First-principles data

compound; symmetry; functional; result
Nb(S2)(P2S6); Cmce; r2SCAN+rVV10; "average net Bader charge per Nb atom 1.73 e; average net Bader charge per P atom 1.66 e; average net Bader charge per S atom -0.63 e"
Nd(ClO4)3; P63/m; r2SCAN; "electron density-of-states effective mass 2.1 m_e; N_c at 300 K 7.8e+19 per cm³; E_CB2 − E_CB1 0.00 eV; hole effective mass m_h* 14 m_e; hole density-of-states effective mass 12 m_e; hole effective density of states (Nv) at 300 K 1e+21 per cm³"
Ag3ReI2Cl6; C2/m; r2SCAN+rVV10; "abs(m_spin) on Re (SOC) 1.41 Bohr magnetons; total spin magnetization with SOC 1.97 μB per formula unit"
Sr3Pd2Ge4; C2/m; r2SCAN; computed E_g 0.00 eV
MoAl2; Cmcm; r2SCAN; "rigidity modulus 109 GPa; elastic modulus 265 GPa; Poisson ratio 0.22; mass per unit volume 5.53 g/cc; bulk modulus B 156 GPa; universal elastic anisotropy (A_U) 0.98"
Mg3TiAu12; P4/mmm; r2SCAN; Fermi-level density of states g(E_F) in the presence of SOC 0.46 per eV per atom
MgScZrS4; Imma; r2SCAN; "ħω_p 2.76 eV; rms electron group velocity at E_F 4.17 ×10⁵ m/s; ρ_0 × λ 27.8 ×10⁻¹⁶ Ω m²; smallest principal plasma frequency 2.18 eV; ω_p,max 3.45 eV; product of bulk resistivity and mean free path (ρ_0λ) along the optimal axis 18.9 ×10⁻¹⁶ Ω m²"
Mg3InSn2; C2/c; r2SCAN; "In 5s partial density of states at the Fermi level per eV per In atom 0.14; In 5p partial density of states at the Fermi level per eV per In atom 0.33; Sn 5s partial density of states at the Fermi level per eV per Sn atom 0.075; Sn 5p partial density of states at the Fermi level per eV per Sn atom 0.39"